DFT results

tetragonal Li$_2$RaGeSe$_4$ [I$\bar{4}$2m, no. 121], uniaxial [100] strain of -2.4%, laterally clamped | HSE06 hybrid DFT | mean nearest-neighbor separation: 2.536 angstrom | minimum first-shell coordination distance d$_{min}$ of Ra: 3.323 angstrom | distance from Ra to its farthest first-shell neighbor: 3.494 angstrom
Mn2NiO8 [P-3], spins parallel | HSE06 hybrid DFT | maximum local spin moment: 1.573 μB
cubic Ba$_4$Ga$_6$O$_{12}$S [I$\bar{4}$3m, no. 217], keeping the Sr$_4$Ga$_6$O$_{12}$S lattice | DD-r2SCANH | calculated direct band gap: 4.968 eV | 50th-percentile optical transition energy: 12.16 eV
cubic WRhCoCu [F$\bar{4}$3m, no. 216], keeping the NbRhCoCu lattice | r2SCAN meta-GGA | magnetic moment: 0.30 μ_B/atom
Sc2VAsO8 [Amm2] | r2SCAN meta-GGA | E$_{form}$: -2.81 eV atom⁻¹
PtPdSi2 [P21/m], +3.6% biaxial strain in the (010) plane | SCAN | calculated band gap E$_g$: 0.00 eV
rhombohedral NiAg$_6$ [R$\bar{3}$m, no. 166] | PET-OMat-S (machine-learned potential) (remark: without LO-TO splitting) | highest-frequency Γ mode without LO–TO splitting: 163 cm⁻¹
tetragonal V$_2$MoAl [P4$_2$/mmc, no. 131], ε_[110] = -1.5%, uniaxial | rSCAN | electronic density of states near the Fermi level (within about 0.2 eV): 1.298 states/eV per atom